First-principles data

amorphous SiO2 with 4.1×10¹⁴ OH/cm², reaction O-H* + Ru(tmm)(CO)3 → O-Ru(CO)3(tmm·H)* (Ru(tmm)(CO)3 = tricarbonyl(trimethylenemethane)ruthenium) at a full inhibitor layer of butyl(dimethylamino)dimethylsilane (bound by SiMe2(nBu)(NMe2) + H* → SiC6H15* + C2H7N; 2.1 per nm²), simulation cell cross-section 1.45 nm² by rev-vdW-DF2//r2SCAN+rVV10 (remark: not checked against measurements; from a constrained structure, not a true saddle; one patch of a glass that a learned potential made; the slab has a lower form) → transition-state energy (relative to the separated reactants) 1.12 eV, activation barrier (from the adsorbed state) 1.51 eV, shift of the transition-state energy by the inhibitor (inhibited less uninhibited surface, each at its best site) 0.88 eV